Simulation summary

* atomic I adsorbed on Co/Si-terminated CoSi(100) precovered with 0.6 iPr-dad per nm², 1.56 nm² cell, iPr-dad: 1,4-diisopropyl-1,4-diazabutadiene: rev-vdW-DF2 shortest bond from adsorbate I to surface Co 2.58 Å, shortest bond from adsorbate I to surface Si 3.08 Å